Computed values

When rhombohedral Cs₂KAu₃Sb₂ in R3̄m (temperature: 600, bands: hse06, doping: 20) is calculated with Boltzmann transport at a constant relaxation time (r²SCAN's bands fitted to HSE06's, with spin-orbit coupling), the thermopower at 600 K for electron doping of 10²⁰ cm⁻³ within the constant scattering time approximation is -171 μV K⁻¹, the transport effective mass of electrons for n = 10²⁰ cm⁻³ at 600 K is 0.73 mₑ, the complexity factor Nv*K* at an electron doping level of 10²⁰ cm⁻³ and T = 600 K is 1.2, the maximum n-type power factor at 600 K (τ = 10 fs) is 26.7 μW/(cm K²), the doping-optimised n-type power factor along the most favourable axis at 600 K for a 10 fs scattering time is 46.8 μW/(cm K²) and the n-type PF_best/PF_worst at 600 K and the optimal doping for the best axis is 2.5. When orthorhombic KAuTe in Cmcm (temperature: 600, doping: 20) is calculated with a constant relaxation time in r²SCAN with spin-orbit coupling, the thermopower at 600 K for electron doping of 10²⁰ cm⁻³ within the constant scattering time approximation is -145 μV K⁻¹ and the p-type Seebeck coefficient S (CRTA, p = 10²⁰ cm⁻³, T = 600 K) is 172 μV K⁻¹.